Measurements on undoped HfSiO4 (amorphous) find a band gap of 6.0 eV. With DFT-HSE06, we obtain for Pd_Hf in zircon-type HfSiO4 (on 1 of 8 sublattice sites) a theoretical maximum bandgap in the neighbourhood of the Fermi energy of 4.066 eV and a theoretical HOMO-LUMO energy gap ΔE_HL of 2.087 eV.
Calculations on SrZnAsF [P4/nmm] with DFT-PBEsol yield a theoretical electronic band gap of 0.70 eV.
With GAM, we obtain for Sr2FeNbO6 [P2_1/c] (remark: not the ground state) a magnetization M of 0.50 μ_B/atom.
Calculations on ZrNbCu2Si4 [P4mm] with r2SCAN+rVV10 yield a N(E) within ~0.4 eV of E_F of 0.202 states/eV per atom.
Calculations on Cu_Fe in cubic perovskite SrFeO3 [Pm-3m] (on 1 of 8 sublattice sites) with DFT-PBEsol yield a N(E) within ~0.4 eV of E_F of 0.247 states/eV per atom, a net magnetic moment of the simulation cell (spin only) of 23.18 Bohr magnetons and a maximum local spin moment of 2.554 Bohr magnetons.
With DFT-r2SCAN, we obtain for V2TiMoO8(0 1 0) [Immm] (film 9.8 angstroms in thickness) a magnetization M of 0.33 μ_B/atom.
Calculations on ZrFe2OsB2 [Cmmm] with WC yield a magnetization M of 0.37 μ_B/atom.
Calculations on corundum-type Ga2O3(0001) (film 4.5 angstroms in thickness) with DFT-r2SCAN yield a valence band maximum below the vacuum level of 6.31 eV.
With DFT-r2SCAN, we obtain for NiAs-type ScTe(11-20) (film 10.1 angstroms in thickness) a work function Φ of 3.34 eV.
Calculations on Au_Cu in LaCu4Ga [F-43m] (on 1 of 16 sublattice sites) with DFT-HSE06 yield a theoretical maximum bandgap in the neighbourhood of the Fermi energy of 0.348 eV and a theoretical HOMO-LUMO energy gap ΔE_HL of 0.348 eV.
With TM, we obtain for Ta2WVS8 [P-6m2] (remark: doubtful) a N(E) within ~0.4 eV of E_F of 0.409 states/eV per atom.
Calculations on Ag3ICl2Br6 [C2/m] with PBEsol+D3 yield an average electron effective mass of 0.22 mₑ.